Q: What does RPBE//rev-vdW-DF2 give for Mo(CH2CHCH2)Cp(CO)2 adsorbed on Mo(110) (remark: the same calculation in rev-vdW-DF2 missed its lab check on binding energies)?
A: The G_ads (harmonic), 10 Pa, 200 °C is -0.87 eV, the G_ads (harmonic), 10 Pa, 300 °C is -0.53 eV and the G_ads (harmonic), 10 Pa, 400 °C is -0.19 eV.